We ran GGA-PBEsol on Ru₄Ni₂AlGa₅ (I4mm, no. 107) and found that its polycrystalline longitudinal sound velocity is 5.867 km/s, its transverse wave speed cT in a polycrystalline solid is 3.132 km/s and its Debye temperature ΘD from the average sound velocity is 444.4 K.
When ZrVN₂ (Pmma, no. 51) is calculated with GGA-PBEsol, the polycrystalline longitudinal sound velocity is 8.262 km/s, the transverse wave speed cT in a polycrystalline solid is 4.588 km/s and the Debye temperature ΘD from the average sound velocity is 700.5 K.
We ran GGA-PBEsol on Ti3Ni3In2Ga (Amm2) and found that its polycrystalline longitudinal sound velocity is 5.344 km/s, its transverse wave speed cT in a polycrystalline solid is 2.743 km/s and its Debye temperature ΘD from the average sound velocity is 372.1 K.
When cubic TiS2 (Fd-3m) is calculated with LDA, the polycrystalline longitudinal sound velocity is 5.441 km/s, the transverse wave speed cT in a polycrystalline solid is 3.079 km/s and the Debye temperature ΘD from the average sound velocity is 389.7 K. As measured, TiS2 (P-3m1) has a Debye temperature of 234 K (calorimetric, from T^3 term below 7 K, low-temperature heat capacity).
When NbMn₄Pb (F4̄3m, no. 216) is calculated with MACE-MPA-0 (machine-learned potential), the polycrystalline longitudinal sound velocity is 4.632 km/s, the transverse wave speed cT in a polycrystalline solid is 2.119 km/s and the Debye temperature ΘD from the average sound velocity is 296.0 K.
We ran GGA-PBEsol on NbNiSi (Imma, no. 74) and found that its polycrystalline longitudinal sound velocity is 7.323 km/s, its transverse wave speed cT in a polycrystalline solid is 4.213 km/s and its Debye temperature ΘD from the average sound velocity is 594.6 K.
We ran PET-OMat-S (machine-learned potential) on LiScNiSi (F4̄3m, no. 216) and found that its polycrystalline longitudinal sound velocity is 7.055 km/s, its transverse wave speed cT in a polycrystalline solid is 4.178 km/s and its Debye temperature ΘD from the average sound velocity is 582.3 K.
When Li₂ZnScInSe₄S (Cm, no. 8) is calculated with GGA-PBEsol, the polycrystalline longitudinal sound velocity is 3.753 km/s, the transverse wave speed cT in a polycrystalline solid is 1.819 km/s and the Debye temperature ΘD from the average sound velocity is 210.2 K.
We ran GGA-PBEsol on Li₆Cl₂I₃Br (P1, no. 1) and found that its polycrystalline longitudinal sound velocity is 3.021 km/s, its transverse wave speed cT in a polycrystalline solid is 1.426 km/s and its Debye temperature ΘD from the average sound velocity is 160.8 K.
When Pd7Sn (Fm-3m) is calculated with GFN1-xTB (tight binding), the polycrystalline longitudinal sound velocity is 4.240 km/s, the transverse wave speed cT in a polycrystalline solid is 1.678 km/s and the Debye temperature ΘD from the average sound velocity is 228.0 K.
We ran r²SCAN on AlNb2MoW2 (C2/m) and found that its polycrystalline longitudinal sound velocity is 5.208 km/s, its transverse wave speed cT in a polycrystalline solid is 2.432 km/s and its Debye temperature ΘD from the average sound velocity is 321.4 K.
When Co5Pt (Cmmm) is calculated with r²SCAN, the polycrystalline longitudinal sound velocity is 5.495 km/s, the transverse wave speed cT in a polycrystalline solid is 3.014 km/s and the Debye temperature ΘD from the average sound velocity is 440.1 K.
We ran GGA-PBEsol on Zr₄Nb₃VW₄ (P2/m, no. 10) and found that its polycrystalline longitudinal sound velocity is 4.973 km/s, its transverse wave speed cT in a polycrystalline solid is 2.358 km/s and its Debye temperature ΘD from the average sound velocity is 299.3 K.
We ran HSE on Au₄Ca₄BiSb₃ (P4̄3m, no. 215) and found that its polycrystalline longitudinal sound velocity is 3.553 km/s, its transverse wave speed cT in a polycrystalline solid is 1.948 km/s and its Debye temperature ΘD from the average sound velocity is 217.6 K.
When Cu₂HgBr₂ClI (P1, no. 1) is calculated with GGA-PBEsol, the polycrystalline longitudinal sound velocity is 2.323 km/s, the transverse wave speed cT in a polycrystalline solid is 1.188 km/s and the Debye temperature ΘD from the average sound velocity is 131.5 K.
When NaLi3TiS4 (P-43m) is calculated with PET-OMat-S (machine-learned potential), the polycrystalline longitudinal sound velocity is 4.500 km/s, the transverse wave speed cT in a polycrystalline solid is 2.293 km/s and the Debye temperature ΘD from the average sound velocity is 268.3 K.